Computed values

| Crystal | Space group | System | Theory | Maximum PF/τ at room temperature [×10¹⁰ W/(m K² s)] | Maximum PF/τ at 600 K [×10¹⁰ W/(m K² s)] | Maximum PF/τ at 900 K [×10¹⁰ W/(m K² s)] |
|---|---|---|---|---|---|---|
| Ba2MgSbAs | Cmc21 | electrons | HSE06+SOC | 5.0 | 15 | 27 |
| InSbSe | Cm | hole-type charge carriers | HSE06+SOC | 7.1 | 17 | 28 |